Simulation summary

| Formula | Symmetry | Functional | Effective mass of electrons [m0] |
|---|---|---|---|
| B4 Mo3 O12 Pb1 | C2 | r2SCAN+U | 3.90 |
| lead titanium oxide (Pb<sub>3</sub>Ti<sub>2</sub>O<sub>7</sub>) | I4/mmm | r2SCAN meta-GGA | 0.75 |
| LuOsH5 | Cmcm, No. 63 | r2SCAN meta-GGA | 0.68 |
| Br3 H4 N1 Zn1 | P1 | r2SCAN+rVV10 | 0.40 |
| C15H13Cl3N3NdO | P-1 | r2SCAN+rVV10 | 6.70 |
| barium strontium chromium oxide (BaSrCrO<sub>4</sub>) | P2<sub>1</sub>/m | r2SCAN+U | 2.00 |
| francium lutetium fluoride (FrLu<sub>3</sub>F<sub>10</sub>) | P3m1 | r2SCAN meta-GGA | 0.51 |
| CH<sub>7</sub>ClCuN<sub>2</sub>O<sub>6</sub> | Pnma | r2SCAN+rVV10 | 11.00 |
| lithium molybdenum oxide (Li<sub>12</sub>Mo<sub>5</sub>O<sub>17</sub>) | P-1 | r2SCAN+U | 5.00 |
| C<sub>18</sub>H<sub>6</sub>Mn<sub>3</sub>O<sub>12</sub> | P2<sub>1</sub>/c | r2SCAN+rVV10 | 7.70 |
| ytterbium(II) borohydride (Yb(BH<sub>4</sub>)<sub>2</sub>) | Fddd | r2SCAN meta-GGA | 0.51 |
| B2 Mg1 Mn2 O6 | R-3 | r2SCAN+U | 0.51 |